At the HSE level, HfO$_{8}$SiSn$_{2}$ (space group Immm) shows a direction-averaged hole mass m$_{h}$ (harmonic mean) of 1.600 m_0.
According to r2SCAN+D3(BJ), HfZr2TiSe8 (space group C2/m) has an E$_{f}$ of -1.48 eV per atom.
According to GGA-PBEsol, the (100) surface of RbNa2SbO4 (space group I-42m) (14.9 Å film) has a conduction band minimum below the vacuum level of 3.99 eV.
At the SevenNet-l3i5 (machine-learned potential) level, $\mathrm{Bi_{Te}}$ (site 2 of 3) in HgSe$_{3}$Te$_{3}$Zn$_{5}$ (space group Cm) (1 of 9 replaced) shows an energy of substitution of 1.63 eV.
At the HSE level, $\mathrm{V_{Pt}}^{0}$ (site 1 of 4) in Cu$_{2}$Pt$_{9}$W (space group P4/mmm) (48-atom supercell) shows a near-Fermi-level density of states (DOS, window half-width ≈ 0.4 eV) of 0.623 states/eV per atom.
According to HSE12s, a (010)-oriented surface of imiterite (Ag$_{2}$HgS$_{2}$) (3.9 Å thick layer) has a calculated band gap of 2.22 eV.
According to r²SCAN, $\mathrm{Ga_{P}}^{0}$ (site 1 of 3) in Ga$_{6}$InP$_{3}$Sb$_{4}$ (space group Cm) (42-atom cell, chemical potentials of the pure elements) has a formation enthalpy of 1.36 eV.
According to HSE, $\mathrm{B_{i}}^{0}$ in Al$_{2}$C$_{4}$Ta$_{5}$W (space group P-3m1) (48-atom supercell) has a near-Fermi-level density of states (DOS, window half-width ≈ 0.4 eV) of 0.263 states/eV per atom.
At the HISS level, the NbO$_{4}$Rh(001) surface (space group P2/c) (12.8 Å thick layer) shows a conduction band minimum below the vacuum level of 4.84 eV.
According to GGA-PBEsol, a neutral Si-on-Cu antisite in Sr2Ir2CuSi3 (space group Amm2) (32-atom cell) has a near-Fermi-level density of states (DOS, window half-width ≈ 0.4 eV) of 0.386 states/eV per atom.
According to r2SCAN+SOC, the MoPt$_{5}$(10-10) surface (space group P-62m) (8.3 Å thick layer) has a work function φ of 5.32 eV.
At the HSE level, the CsKNa$_{2}$Te$_{2}$(10-10) surface (space group P-3m1) (18.5 Å thick layer) shows a conduction band minimum below the vacuum level of 2.49 eV.
At the vdW-DF-C09 level, the (001) surface of IrBi2 (space group C2/m) (17.5 Å film) (remark: doubtful: it includes the strain energy of another functional's geometry) shows a surface energy γ of 0.88 J/m2.
At the HISS level, Ca3Ag6Sn5Si (space group Fmm2) (remark: doubtful: it includes the strain energy of another functional's geometry) shows an energy relative to the composition-weighted average of CaAg$_{2}$Si$_{2}$ and CaAg$_{2}$Sn$_{2}$ in their I4/mmm forms of 12.54 meV/atom.
At the OFR2 level, $\mathrm{V_{Mg}}^{0}$ (site 1 of 2) in GaMg$_{3}$ (space group Pmmn) (32-atom supercell) shows a near-Fermi-level density of states (DOS, window half-width ≈ 0.4 eV) of 0.350 states/eV per atom.
According to vdW-DF-C09, Au substituting for Zn in LaZnC (space group C2/m) (1 in 8) (remark: doubtful: it includes the strain energy of another functional's geometry) has an energy of substitution of -0.68 eV.